ordered PbHf0.5Ti0.5O3 in R3m ((11-20) biaxial strain, ε = +1.5%) was studied in DFT (PBEsol), where its theoretical band gap equals 2.45 eV.
PdAuSn8 intermetallic in C222 ((010) biaxial strain, ε = -0.8%) was studied in DFT (PBEsol), where its average volume per atom equals 23.9 Å3/atom.